DFT results

When the cubic Ca$_2$AuBi (110) surface (Fm$\bar{3}$m) (d$_{slab}$ = 7.9 Å) is calculated with r²SCAN (remark: doubtful), the E$_{vac}$ − E$_F$ is 3.26 eV. When the monoclinic BaAu$_4$As$_2$ (100) surface (C2/m) (d$_{slab}$ = 8.0 Å) is calculated with HSE06, the E$_{vac}$ − E$_F$ is 4.49 eV. When a (001) film of Ba3Pd3Cu (about 15 Å thick (on the ordered crystal's own axes), with Rh for the outermost Pd) is calculated with optB88-vdW, the E$_{vac}$ − E$_F$ is 1.59 eV. We ran r²SCAN on the tetragonal CaRhNiSi$_2$ (100) surface (I$\bar{4}$m2) (d$_{slab}$ = 5.9 Å) and found that its E$_{vac}$ − E$_F$ is 4.04 eV. When the (0001) surface of Co2In3 (P-3m1) (10.5 Å film) is calculated with r²SCAN, the E$_{vac}$ − E$_F$ is 4.32 eV. When the tetragonal Ta$_3$Nb$_4$Mn (110) surface (P4/mmm) (d$_{slab}$ = 11.3 Å) is calculated with r²SCAN (remark: doubtful: the cells may be in different spin or electronic states, so their differences needn't come from the stated change), the E$_{vac}$ − E$_F$ is 4.57 eV. We ran r²SCAN+rVV10 on the (11-20) surface of HfZrCS (R3m) (8.4 Å film) and found that its E$_{vac}$ − E$_F$ is 3.57 eV. When the tetragonal Ir$_2$Pt (100) surface (I4/mmm) (d$_{slab}$ = 9.6 Å) is calculated with PBEsol, the E$_{vac}$ − E$_F$ is 5.10 eV. When the (110) surface of Au4Ag5 (I4/mmm) (12.2 Å film) is calculated with TASK, the E$_{vac}$ − E$_F$ is 4.25 eV. We ran r²SCAN+D3(BJ) on the (001) surface of ZrNbO4 (C2/m) (19.2 Å film) (remark: doubtful: a missing or small moment may come from starting with too little spin, or none) and found that its E$_{vac}$ − E$_F$ is 2.41 eV. When the trigonal Hf$_2$NiCu$_3$Al$_2$ (11$\bar{2}$0) surface (P3m1) (d$_{slab}$ = 4.1 Å) is calculated with vdW-DF, the E$_{vac}$ − E$_F$ is 4.02 eV. When the orthorhombic WCrB (100) surface (Immm) (d$_{slab}$ = 7.6 Å) is calculated with PBEsol, the E$_{vac}$ − E$_F$ is 4.63 eV. When the (001) surface of RuAs3 (P-1) (11.6 Å film) is calculated with HLE16, the E$_{vac}$ − E$_F$ is 5.81 eV. We ran WC on the tetragonal LaCuNiGe$_2$ (100) surface (I$\bar{4}$m2) (d$_{slab}$ = 8.3 Å) and found that its E$_{vac}$ − E$_F$ is 3.64 eV. We ran r²SCAN+rVV10 on the rhombohedral Sc$_4$PtNi$_2$Au (11$\bar{2}$0) surface (R$\bar{3}$m) (d$_{slab}$ = 4.6 Å) and found that its E$_{vac}$ − E$_F$ is 3.43 eV. We ran PBEsol on the monoclinic W$_5$Ag$_2$ (100) surface (C2/m) (d$_{slab}$ = 9.2 Å) and found that its E$_{vac}$ − E$_F$ is 4.56 eV.